{"formula": "Ti2PtCuAl2", "sg": "P-6m2, hexagonal", "case": "uniaxial [1-100] strain of -2.4%, laterally clamped", "xc": "optB86b-vdW", "theoretical band gap [eV]": 0.00}
{"formula": "Nb3MoAs6", "sg": "Cm, monoclinic", "case": "at 12 gigapascals", "xc": "HSE06", "theoretical band gap [eV]": 0.00}